First-principles data

We ran DFT-HSE06 on Au1 Se1 Sn1 (Pnma, #62) and found that its calculated band gap with spin-orbit coupling is 0.00 eV.

We ran DFT-r2SCAN on Ba8In2Sn (C2/m) and found that its calculated band gap with spin-orbit coupling is 0.00 eV.

When HfZrPd6 (P63/mmc) is calculated with DFT-r2SCAN, the calculated band gap with spin-orbit coupling is 0.00 eV.

We ran DFT-r2SCAN on La3Ir3Sb4 (I-43d) and found that its calculated band gap with spin-orbit coupling is 0.00 eV.

We ran DFT-HSE06 on Ga2 Sn3 Sr3 (Cmcm, #63) and found that its calculated band gap with spin-orbit coupling is 0.00 eV.

When TaCoNi4 (P6/mmm) is calculated with DFT-r2SCAN, the calculated band gap with spin-orbit coupling is 0.00 eV.

When Cs4 F8 K3 Rb1 (R-3m, #166) is calculated with DFT-HSE06, the calculated band gap with spin-orbit coupling is 7.49 eV.

When Er1 S8 Sm3 Tl4 (R-3m, #166) is calculated with DFT-HSE06 (remark: 4f levels left out), the calculated band gap with spin-orbit coupling is 2.10 eV.

We ran DFT-r2SCAN on Si1 Ta1 W1 (Pnma, #62) and found that its calculated band gap with spin-orbit coupling is 0.00 eV.

We ran DFT-HSE06 on YPd2Bi (Pmmn) and found that its calculated band gap with spin-orbit coupling is 0.00 eV.

We ran DFT-r2SCAN on Au2 Mg1 Sn1 (Pm, #6) and found that its calculated band gap with spin-orbit coupling is 0.00 eV.

When Cs4CeAc3Se8 (R-3m) is calculated with r2SCAN+rVV10, the calculated band gap with spin-orbit coupling is 1.01 eV.

We ran DFT-r2SCAN on Mo5 V4 W4 (C2/m, #12) and found that its calculated band gap with spin-orbit coupling is 0.00 eV.

We ran DFT-HSE06 on Ba2 Bi2 Sn1 (Immm, #71) and found that its calculated band gap with spin-orbit coupling is 0.00 eV.

When Au1 Ca1 Ge1 Zn2 (I4mm, #107) is calculated with DFT-r2SCAN, the calculated band gap with spin-orbit coupling is 0.00 eV.

We ran DFT-r2SCAN on Pd5PtIn2 (Pbam) and found that its calculated band gap with spin-orbit coupling is 0.00 eV.